YGaSi<sub>2</sub>O<sub>7</sub> in C2; r²SCAN; shear modulus (Hill average): 70.91 GPa; Young's modulus (Hill average): 185.7 GPa; highest zone-centre vibration of the computed cell: 1019 cm⁻¹; energy of mixing from Y2Si2O7 and Ga2Si2O7 in the C2/m structure: 8.535 meV/atom; Poisson's ratio (Hill average): 0.309; longitudinal speed of sound in a polycrystal: 7.693 km/s
MgBiS<sub>2</sub>I in C2/m; PET-MAD-S 1.6 (machine-learned potential); shear modulus (Hill average): 22.60 GPa; Young's modulus (Hill average): 55.79 GPa; highest zone-centre vibration of the computed cell: 303.2 cm⁻¹; Poisson's ratio (Hill average): 0.234; longitudinal speed of sound in a polycrystal: 3.472 km/s; transverse speed of sound in a polycrystal: 2.046 km/s
CuNO<sub>3</sub> in R-3c; PBEsol+U; shear modulus (Hill average): 17.57 GPa; Young's modulus (Hill average): 48.20 GPa; elastic constant C11: 106.9 GPa; elastic constant C12: 64.38 GPa; elastic constant C13: 43.44 GPa
tetragonal BeLiAgGeS4 in I-4; GGA-PBEsol; shear modulus (Hill average): 26.14 GPa; Young's modulus (Hill average): 68.87 GPa; elastic constant C11: 83.52 GPa; elastic constant C12: 58.45 GPa; elastic constant C13: 46.38 GPa
SrCa<sub>3</sub>Cd<sub>2</sub>O<sub>6</sub> in C2; MACE-MPA-0+D3(BJ) (machine-learned potential); shear modulus (Hill average): 61.21 GPa; Young's modulus (Hill average): 154.7 GPa; highest zone-centre vibration of the computed cell: 458.3 cm⁻¹; energy of mixing from SrCa5O6 and SrCd5O6 in the C2/m structure: -15.93 meV/atom; Poisson's ratio (Hill average): 0.264; longitudinal speed of sound in a polycrystal: 6.053 km/s
MnCoAl in P4/nmm; PET-OMat-S (machine-learned potential); shear modulus (Hill average): 101.0 GPa; Young's modulus (Hill average): 254.2 GPa; elastic constant C11: 284.1 GPa; elastic constant C12: 113.6 GPa; elastic constant C13: 146.1 GPa; elastic constant C33: 207.2 GPa
Mg<sub>3</sub>Zn<sub>3</sub>S<sub>2</sub>Se<sub>2</sub>Te<sub>2</sub> in C2; MACE-MPA-0 (machine-learned potential); shear modulus (Hill average): 19.27 GPa; Young's modulus (Hill average): 50.91 GPa; highest zone-centre vibration of the computed cell: 299.9 cm⁻¹; energy of mixing from Mg3SSeTe and Zn3SSeTe in the Imm2 structure: -12.70 meV/atom; Poisson's ratio (Hill average): 0.321; longitudinal speed of sound in a polycrystal: 4.310 km/s
HgCd<sub>3</sub>STe<sub>3</sub> in R3m; PET-OMat-S (machine-learned potential); shear modulus (Hill average): 13.98 GPa; Young's modulus (Hill average): 37.25 GPa; elastic constant C11: 59.00 GPa; elastic constant C12: 26.79 GPa; elastic constant C13: 24.20 GPa; elastic constant C33: 64.78 GPa
ZnHfS2O in Cc; MACE-MPA-0 (machine-learned potential); shear modulus (Hill average): 35.35 GPa; Young's modulus (Hill average): 94.79 GPa; highest zone-centre vibration of the computed cell: 635.8 cm⁻¹; Poisson's ratio (Hill average): 0.341; longitudinal speed of sound in a polycrystal: 4.890 km/s; transverse speed of sound in a polycrystal: 2.403 km/s
Hf<sub>2</sub>Si<sub>3</sub>C<sub>5</sub> in I-4m2; MACE-MPA-0 (machine-learned potential); shear modulus (Hill average): 46.20 GPa; Young's modulus (Hill average): 127.5 GPa; elastic constant C11: 322.7 GPa; elastic constant C12: 59.20 GPa; elastic constant C13: 146.4 GPa; elastic constant C33: 253.7 GPa
Sr<sub>2</sub>Mg<sub>2</sub>CdAgSn<sub>4</sub> in C222; PET-MAD-S 1.6 (machine-learned potential); shear modulus (Hill average): 24.64 GPa; Young's modulus (Hill average): 62.53 GPa; highest zone-centre vibration of the computed cell: 236.8 cm⁻¹; energy of mixing from SrMgAgSn2 and SrMgCdSn2 in the I-4m2 structure: -4.170 meV/atom; Poisson's ratio (Hill average): 0.269; longitudinal speed of sound in a polycrystal: 3.729 km/s
In<sub>3</sub>Ga<sub>4</sub>SbAs<sub>6</sub> in Cm; GGA-PBEsol; shear modulus (Hill average): 32.26 GPa; Young's modulus (Hill average): 81.83 GPa; Poisson's ratio (Hill average): 0.268; Vickers hardness (empirical estimate): 4.872 GPa; longitudinal speed of sound in a polycrystal: 4.299 km/s; transverse speed of sound in a polycrystal: 2.419 km/s
Sr<sub>4</sub>MgO<sub>5</sub> in I4/mmm; MACE-MPA-0 (machine-learned potential); shear modulus (Hill average): 59.19 GPa; Young's modulus (Hill average): 144.0 GPa; elastic constant C11: 161.7 GPa; elastic constant C12: 50.46 GPa; elastic constant C13: 45.08 GPa; elastic constant C33: 158.5 GPa
HfRh<sub>2</sub>Pd in P4/mmm; PET-OMAD-S (machine-learned potential); shear modulus (Hill average): 106.9 GPa; Young's modulus (Hill average): 276.0 GPa; elastic constant C11: 319.8 GPa; elastic constant C12: 165.4 GPa; elastic constant C13: 172.9 GPa; elastic constant C33: 314.6 GPa
BiYF<sub>6</sub> in Fm-3m; SevenNet-l3i5 (machine-learned potential); shear modulus (Hill average): 26.69 GPa; Young's modulus (Hill average): 69.96 GPa; Poisson's ratio (Hill average): 0.311
Ti<sub>2</sub>ZnGa<sub>5</sub> in Cmmm; PET-MAD-S 1.6 (machine-learned potential); shear modulus (Hill average): 66.80 GPa; Young's modulus (Hill average): 162.8 GPa; Poisson's ratio (Hill average): 0.219; longitudinal speed of sound in a polycrystal: 5.192 km/s; transverse speed of sound in a polycrystal: 3.115 km/s; elastic Debye temperature: 412.6 K
YZrCu2 in Fm-3m; HISS (remark: doubtful); shear modulus (Hill average): 34.90 GPa; Young's modulus (Hill average): 92.24 GPa; elastic constant C11: 127.9 GPa; elastic constant C12: 65.38 GPa; elastic constant C44: 37.55 GPa; Poisson's ratio (Hill average): 0.322
Ga<sub>5</sub>P<sub>3</sub>AsSb in R3m; MACE-MPA-0 (machine-learned potential); shear modulus (Hill average): 34.81 GPa; Young's modulus (Hill average): 89.29 GPa; elastic constant C11: 114.7 GPa; elastic constant C12: 42.20 GPa; elastic constant C13: 41.58 GPa; elastic constant C33: 137.3 GPa
SrMg2N2 in P-3m1; PET-OMAD-S (machine-learned potential); shear modulus (Hill average): 75.15 GPa; Young's modulus (Hill average): 179.3 GPa; elastic constant C11: 193.3 GPa; elastic constant C12: 50.71 GPa; elastic constant C13: 49.96 GPa; elastic constant C33: 188.6 GPa
Ba<sub>2</sub>CdH<sub>6</sub> in P-3m1; SevenNet-0 (machine-learned potential); shear modulus (Hill average): 16.80 GPa; Young's modulus (Hill average): 44.02 GPa; elastic constant C11: 66.91 GPa; elastic constant C12: 33.04 GPa; elastic constant C13: 22.41 GPa; elastic constant C33: 60.71 GPa
B1 YP; LDA; shear modulus (Hill average): 65.02 GPa; Young's modulus (Hill average): 159.2 GPa; elastic constant C11: 234.4 GPa; elastic constant C12: 27.23 GPa; elastic constant C44: 47.17 GPa; highest zone-centre vibration of the computed cell: 295.2 cm⁻¹
BaMgTl<sub>2</sub>Cl<sub>6</sub> in R-3; MACE-MPA-0 (machine-learned potential); shear modulus (Hill average): 7.80 GPa; Young's modulus (Hill average): 20.59 GPa; elastic constant C11: 31.87 GPa; elastic constant C12: 16.04 GPa; elastic constant C13: 12.77 GPa; elastic constant C33: 25.83 GPa
Mg<sub>2</sub>AuIn in Cmmm; PET-OMat-S (machine-learned potential); shear modulus (Hill average): 18.72 GPa; Young's modulus (Hill average): 50.93 GPa; Poisson's ratio (Hill average): 0.360; longitudinal speed of sound in a polycrystal: 3.402 km/s; transverse speed of sound in a polycrystal: 1.589 km/s; elastic Debye temperature: 195.7 K
Zn<sub>3</sub>InAlS<sub>6</sub> in R3m; PET-OMAD-S+D3(BJ) (machine-learned potential); shear modulus (Hill average): 25.82 GPa; Young's modulus (Hill average): 68.97 GPa; elastic constant C11: 112.0 GPa; elastic constant C12: 53.70 GPa; elastic constant C13: 42.02 GPa; elastic constant C33: 129.7 GPa
Cu<sub>2</sub>ZnGa<sub>2</sub>Se<sub>5</sub> in Cm; MACE-MPA-0 (machine-learned potential); shear modulus (Hill average): 25.26 GPa; Young's modulus (Hill average): 66.15 GPa; Poisson's ratio (Hill average): 0.309; longitudinal speed of sound in a polycrystal: 4.170 km/s; transverse speed of sound in a polycrystal: 2.190 km/s; elastic Debye temperature: 256.7 K
In<sub>2</sub>Al<sub>4</sub>N<sub>3</sub>As<sub>3</sub> in P3m1; MACE-MPA-0 (machine-learned potential); shear modulus (Hill average): 29.75 GPa; Young's modulus (Hill average): 80.30 GPa; elastic constant C11: 120.5 GPa; elastic constant C12: 71.10 GPa; elastic constant C13: 67.16 GPa; elastic constant C33: 153.1 GPa
perovskite YGaO<sub>3</sub>; MACE-MPA-0+D3(BJ) (machine-learned potential); shear modulus (Hill average): 86.34 GPa; Young's modulus (Hill average): 224.7 GPa; Poisson's ratio (Hill average): 0.301; longitudinal speed of sound in a polycrystal: 7.028 km/s; transverse speed of sound in a polycrystal: 3.749 km/s; elastic Debye temperature: 557.8 K
CuInSn in P4<sub>2</sub>/mmc; PET-MAD-S 1.6 (machine-learned potential); shear modulus (Hill average): 21.56 GPa; Young's modulus (Hill average): 58.01 GPa; elastic constant C11: 88.56 GPa; elastic constant C12: 53.58 GPa; elastic constant C13: 43.89 GPa; elastic constant C33: 101.6 GPa
MgCd<sub>4</sub>Hg<sub>3</sub>Se<sub>8</sub> in P3m1; GGA-PBEsol; shear modulus (Hill average): 14.16 GPa; Young's modulus (Hill average): 38.86 GPa; elastic constant C11: 71.21 GPa; elastic constant C12: 44.52 GPa; elastic constant C13: 36.45 GPa; elastic constant C33: 79.40 GPa
monoclinic RbK3AuICl2 in Pm; GGA-PBEsol; shear modulus (Hill average): 7.27 GPa; Young's modulus (Hill average): 18.70 GPa; highest zone-centre vibration of the computed cell: 143.3 cm⁻¹; energy of mixing from Rb4AuICl2 and K4AuICl2 in the P2/m structure: 3.813 meV/atom; Poisson's ratio (Hill average): 0.285; longitudinal speed of sound in a polycrystal: 2.654 km/s
BaCa<sub>3</sub>Pd in Pm-3m; r²SCAN; shear modulus (Hill average): 11.21 GPa; Young's modulus (Hill average): 29.06 GPa; elastic constant C11: 42.78 GPa; elastic constant C12: 14.24 GPa; elastic constant C44: 9.54 GPa; Poisson's ratio (Hill average): 0.296
Sc5YN6 in P-3m1; PET-OMAD-S (machine-learned potential); shear modulus (Hill average): 156.2 GPa; Young's modulus (Hill average): 369.9 GPa; elastic constant C11: 400.4 GPa; elastic constant C12: 93.43 GPa; elastic constant C13: 88.80 GPa; elastic constant C33: 410.6 GPa